tetragonal magnesium manganite, gap: HSE06, wavelength: 589, thickness: 500 / r²SCAN+U with independent particles and HSE06's gap / electronic permittivity by independent particles: 4.05
BaSrRh4As4 [P4/mmm] / DFT (r2SCAN) / volume: 20.6 Å³ per atom
NaVO3 [I41] / r²SCAN+U / density: 3.18 g/cm³ [experiment: NaVO3 (β, metamunirite, Pnma): density = 2.877 g/cm³ (synthetic, specific gravity)]
lead(II) hydroxide [Fdd2, #43] / r²SCAN+rVV10 / static dielectric constant: 17.0
SmPtGe [Imm2, #44] / DFT-PBE / states at Fermi level: 0.65 per eV per atom
Ir3Al4Si3 [Im-3m, #229] / DFT-PBE / density: 7.90 g/cm³ / energy above competing phases: 155 meV/atom / cohesive energy: 5.43 eV/atom / states at Fermi level: 0.49 per eV per atom
V6S5Cl2 [Cm, #8] / DFT (r2SCAN) / net magnetic moment: 0.00 μB per atom
cobalt(II) orthosilicate [I-42d, #122], kelvin: 600 / PBEsol+DMFT at 600 K / magnetic ions' share of the states at the poorer edge of the gap by DMFT, taken as 0 if there is no gap or a wide band sets it: 0.0 % / mean lasting moment of the Co atoms by DMFT: 2.9 μB
SrWO4 [I-42m] / DFT (r2SCAN) / net magnetic moment: 0.00 μB per atom
FePdF5 [C2, #5] / r²SCAN+U / net magnetic moment: 0.43 μB per atom
YIrGa [P-62m, #189], no spin / DFT (r2SCAN) / bulk modulus: 130 GPa
AgMnF3 [I4/mcm, #140] / r²SCAN+U / formation energy: -2.23 eV per atom